Simulation summary

When Ba$_2$Bi$_2$O$_5$ [P3$_1$21] is calculated with r2SCAN+U, the ΔH$_f$ is -2.1 eV/atom. When ordered PbZr$_{0.5}$Ti$_{0.5}$O$_3$ [P4mm] is calculated with HSE, the ΔH$_f$ is -2.5 eV/atom. When Ga$_3$Mn$_2$Se$_6$ [C2/m] is calculated with r2SCAN+rVV10, the ΔH$_f$ is -0.7 eV/atom. When ordered Sr$_{0.5}$Ca$_{0.5}$Bi$_3$ [Fm$\bar{3}$m] is calculated with r2SCAN+rVV10, the ΔH$_f$ is -0.5 eV/atom. When Al$_{16}$Cu$_{16}$O$_{41}$Si$_4$ [P1] is calculated with r2SCAN+U+rVV10, the ΔH$_f$ is -2.4 eV/atom. When Li2Al2W3TeO16 [P2] is calculated with r²SCAN, the ΔH$_f$ is -2.3 eV/atom. We ran r²SCAN on SiAs [P63/mmc] and found that its ΔH$_f$ is -0.1 eV/atom. We ran r²SCAN on BiKS$_2$ [C2/m] and found that its ΔH$_f$ is -0.9 eV/atom.